Computed values

bare α-Al2O3(0001), F atom (bonded to Al of the surface) of the adsorbed product of the step MoF6 → MoF5* + F*, coverage 0.73 per nm²
functional: HSE06 ΔSCF on r²SCAN+rVV10 geometries
remark: not checked against measurements; the product may have lower forms
F 1s core-level shift with respect to Mo-bound F in gaseous MoF₆: -4.28 eV

amorphous HfO₂ surface at a coverage of 6.7 OH per nm², F atom (bonded to W, and to Hf of the surface) of intact adsorbed WF6, coverage 0.84 per nm²
functional: PBEsol ΔSCF on r²SCAN+rVV10 geometries
remark: not checked against measurements; one small patch, and a learned potential made the glass; partly dissociated, with a bond stretched by over 18%; a bond of the surface opens
F 1s core-level shift with respect to W-bound F in gaseous WF₆: -4.03 eV